DFT results

Nb2Tl (I4/mmm) was studied in HSE06 hybrid DFT, where its calculated band gap equals 0.00 eV.
Within optPBE-vdW, Mg$_{2}$NiPd (Fm-3m) (on the lattice of Mg2NiCu) is found to have a lowest q = 0 optical phonon frequency ν$_{opt}$ (minus sign if imaginary) of 127.2 1/cm.
CsMgAgS$_{2}$ (Cmme) (-1.5% biaxial strain in the (010) plane) was studied in HISS+SOC, where its atomic volume equals 27.3 Å3/atom.
Within PET-OMat-S (machine-learned potential), BeZnSnPbBi$_{4}$ (I-4) is found to have a formation energy per atom of 0.18 eV per atom.
Within PET-MAD-S 1.6 (machine-learned potential), NaClF (I4/mmm) is found to have an atomic volume of 17.0 Å3/atom.
Within GGA-PBEsol, Y2Se3 (C2/m) (+3% biaxial strain in the (001) plane) is found to have a calculated band gap of 1.00 eV.
Within r2SCAN+rVV10, SnB$_{2}$ZrS$_{3}$O$_{3}$ (P1) is found to have a directional harmonic mean hole mass ⟨1/m$_{h}$*⟩⁻¹ of 1.308 m0.
BaSrCdB$_{2}$O$_{6}$ (Cm) was studied in r2SCAN+D3(BJ) (remark: without LO-TO splitting), where its highest phonon wavenumber at q = 0 (without LO–TO splitting) equals 1256 1/cm.
Sc$_{3}$Ag$_{2}$ (P-3m1) was studied in PET-OMat-S (machine-learned potential) (remark: without LO-TO splitting), where its highest phonon wavenumber at q = 0 (without LO–TO splitting) equals 199 1/cm.
Within r2SCAN+D3(BJ)-ATM, MgZr$_{2}$O$_{5}$ (Cmcm) is found to have an atomic volume of 13.4 Å3/atom.
MnFeZn$_{4}$ (P4/mmm) (+1.6% uniaxial strain along [100], other dimensions held) was studied in PBEsol+DMFT, where its largest paramagnetic-state d-shell local moment at long times equals 3.211 μB and its largest instantaneous d-electron local moment equals 3.411 μB.
SnGe$_{5}$N$_{8}$ (Pm) was studied in GGA-PBEsol, where its K$_{0}$ equals 144 GPa.